Calculated properties

When an In atom (bonded to 6 O; 3.64 Å from the defect) at an O vacancy (charge +2; the missing O was bonded to 3 In and 1 Zn; nearest metals In at 2.5 Å, In at 2.6 Å, Zn at 2.7 Å, In at 2.9 Å and In at 3.4 Å) in a-InGaZnO (In:Ga:Zn = 3:1:1) is calculated with r2SCAN (remark: such values missed their lab check, which had only other elements; a learned potential made the glass), the ¹¹⁵In NMR quadrupolar coupling parameter C_Q is -266 MHz and the asymmetry parameter η of the electric field gradient tensor is 0.10.

We ran r2SCAN molecular dynamics on a PKA on the O sublattice of IGZO (layered Ga/Zn-ordered structure (b < a < c), 2 Ga + 2 Zn bonded neighbours, 182-atom box, T = 0 K, kick [-0.03 -1 -0.16], 44° off the nearest bond direction, miss distance 0.7 Å to the Ga atom 3.9 Å ahead) (remark: this method missed its lab check in oxides; may be off, as a trajectory didn't conserve energy well; may depend on the k-points and the cell's size) and found that its minimum recoil energy to leave any persistent lattice defect is 16.4 eV and its Ed (Frenkel defect, not necessarily of the primary knock-on atom) is 16.4 eV.

When the exit-channel complex of the protolysis Ni(CH2CHCH2)2(g) + CH3SH(g) → Ni(CH2CHCH2)(CH3S)(g) + CH3CHCH2(g) (spin multiplicity 1) is calculated with PW6B95-D3(BJ)//ωB97X-D3(BJ) (remark: not checked against measurements), the enthalpy relative to the separated reactants at 298 K is -64.6 kJ/mol.

We ran HSE06-D3(BJ)//r2SCAN+rVV10 on the etch step (*N)2(*NH)Si(OCH3) + H2O(g) → (*N)2(*NH)Si(OH) + CH3OH(g) (H2O replacing OCH3) on β-Si3N4(0001) (NH2: 6.0 nm⁻², NH: 6.0 nm⁻²) (in-plane cell area of 1.50 nm²) (remark: not checked against measurements) and found that its pre-reaction adsorption energy (negative = favorable) is -0.48 eV, its overall reaction energy (isolated reactants to isolated products) is -0.21 eV, its energy of reaction from infinitely separated reactants to surface-bound products prior to desorption is -0.80 eV and its desorption energy E_des of the volatile product is 0.58 eV.

We ran optB86b-vdW on r2SCAN geometries on titanium impurity atoms dissolved in iridium dioxide [P42/mnm] (rich limits from the elemental reference phases or the onset of spontaneous vacancy formation, neglecting secondary compound phases) (remark: not checked against measurements; this route is in doubt) and found that its Q_int (equilibrium, Ir-rich, from the most stable site) is 4.82 eV and its Q_int (equilibrium, O-rich, from the most stable site) is 7.66 eV.

When an Ir substitutional on In (IrIn) in wurtzite indium(III) nitride [P63mc] is calculated with DD-RSH-CAM + a hydrogenic model with r2SCAN's band mass (remark: an unsure finite-size correction; spin-orbit coupling matters here, and is left out; less sure for a partly filled d or f shell; this method missed its lab check), the (2+/+) charge transition level above the VBM is 0.66 eV, the (2+/+) charge transition level below the CBM is 0.02 eV, the (+/0) charge transition level above the VBM is 0.68 eV and the (+/0) charge transition level below the CBM is 0.00 eV.

We ran r2SCAN+rVV10 on a C atom (bonded to 2 F and C, and to O of the surface) of intact adsorbed hexafluorobutadiene on clean m-HfO2(-111) (at a coverage of 0.76/nm²) (remark: at best metastable, as a reacted form is lower) and found that its shortest C–F bond is 1.36 angstrom, its maximum C–F bond length is 1.37 angstrom, its length of the C–C bond is 1.52 angstrom, its C–O bond length to the surface is 1.35 angstrom and its height above the topmost non-hydrogen atom of the adsorbate-free surface is 1.4 angstrom.

We ran PBEsol ΔSCF on r2SCAN+rVV10 geometries on a surface Si atom (bonded to 3 Co and 3 Si, and to Cl and Mo of the adsorbate; 0.2 Å below the adsorbate-free surface's top heavy atom) beside intact adsorbed MoCl5 on clean Si-Co-Si trilayer-terminated CoSi2(111) (at a coverage of 0.91/nm²) (remark: its lab check passed, but had no case like this; at best metastable, as a reacted form is lower) and found that its Si 2p3/2 binding energy (referenced to the Fermi level, calibrated to one measured line) is 99.49 eV and its Si 2p3/2 chemical shift referenced to the substrate's own Si 2p3/2 line is -0.09 eV.

We ran HSE06 on nitrogen interstitial near the heterointerface of an amorphous HfO2 film on amorphous InGaZn4O7 (0.6 Å into the amorphous HfO2 from interface 2, bonded to 3 O at charge +5, bonded to 1 Hf + 1 In + 1 O + 1 Zn at charge -1) (remark: one site in one model; includes a wider rearrangement of the stack; the defect moves or rebonds away from this site; not converged with the cell's size; its depth differs with its charge; this method missed its lab check) and found that its defect level (+2/-1) above EV of a-InGaZn4O7 is 2.46 eV, its depth of the (+2/-1) defect level below the conduction band edge of amorphous InGaZn4O7 is 0.01 eV, its defect level (+2/-1) above EV of a-HfO2 is 2.46 eV and its depth of the (+2/-1) defect level below the conduction band edge of amorphous HfO2 is 3.09 eV.

When a Se substitutional on As (SeAs) in ordered In0.25Al0.75As [P-43m] (ordered alloy) is calculated with r2SCAN, the Bader charge on Se for defect charge state q = +1 is -1.42 e.

We ran r2SCAN on an interstitial B atom (B(i)) in molybdenum mononitride [Pnma] (other low-energy geometry: B_N with the ejected host N off-lattice, B–Mo coordination number 6, B offset 0.07 Å from the nearest ideal N site) and found that its Bader charge on B is -0.88 e and its QTAIM atomic basin volume of B is 8.7 Å^3.

We ran LAK on r2SCAN geometries on an In atom (neighbours O at 2.12, 2.14, 2.18, 2.21 and 2.25 Å; nearest metal In at 3.27 Å; 4.9 Å from the defect) at an O vacancy (charge +1; the missing O was bonded to 2 In, 1 Ga and 1 Zn; nearest metals Zn at 1.9 Å, Ga at 2.0 Å, In at 2.5 Å, In at 2.7 Å and Ga at 3.2 Å) in a-InGaZnO (In:Ga:Zn = 4:1:1) (remark: a learned potential made the glass; the structure isn't a minimum in HSE06; this form is never the stable one in HSE06) and found that its l = 0 component of the spin population in the atom's PAW augmentation sphere is 0.001 electrons, its p-electron spin moment of the atom within its PAW sphere is 0.001 electrons and its d-projected spin population within the atomic PAW sphere is 0.001 electrons.